## L12 PuAl₃, (001) in-plane biaxial strain of +4.5%
mBEEF results
density of states within about 0.4 eV of the Fermi level: 1.044 states/eV per atom
largest spin moment on one atom: 5.457 μB
energy relative to the unstrained cell: 37.77 meV/atom
mean in-plane stress, positive in tension: 6.513 GPa

## Ruddlesden–Popper Sr₃V₂O₇, 4.5 GPa
LAK results
density of states within about 0.4 eV of the Fermi level: 0.321 states/eV per atom
spin polarisation near the Fermi level: 95.58 %
largest spin moment on one atom: 1.004 μB

## V₄MnMo₃ [No. 123], P4/mmm-ordered, unlike-pair fraction 33%
PBEsol results
density of states within about 0.4 eV of the Fermi level: 0.691 states/eV per atom
energy relative to the Im-3m order: -0.309 meV/atom

## Sb3Te4 [P63/m]
HSEsol results
density of states within about 0.4 eV of the Fermi level: 0.432 states/eV per atom